First-principles data

1. La4Pd3Bi8 in P-4m2: r²SCAN+rVV10 density of states at the Fermi energy 0.64 per eV per atom
2. La2Au4Al3Si in P-4m2: r²SCAN density of states at the Fermi energy 0.51 per eV per atom
3. Nb2VSe4 in C2/m: r²SCAN density of states at the Fermi energy 0.31 per eV per atom
4. HfMoSb4 in Cm: r²SCAN density of states at the Fermi energy 0.070 per eV per atom
5. Ba2AgAu2 in P4/mbm: r²SCAN density of states at the Fermi energy 0.51 per eV per atom
6. Y2Au6Al in P-3m1: r²SCAN density of states at the Fermi energy 0.37 per eV per atom
7. Ca2Ir2GaAl3 in Cm: r²SCAN density of states at the Fermi energy 0.44 per eV per atom
8. DyNiAl2 in Cmcm: r²SCAN density of states at the Fermi energy 0.39 per eV per atom
9. RhAu3Zn6 in P21/m: r²SCAN density of states at the Fermi energy 0.26 per eV per atom
10. Ca9In4N in I4/m: r²SCAN density of states at the Fermi energy 0.78 per eV per atom
11. CaTiNbIr2 in I-4m2: r²SCAN density of states at the Fermi energy 0.57 per eV per atom
12. EuCr(PO4)2 in C2/c: r²SCAN+U density of states at the Fermi energy 0.43 per eV per atom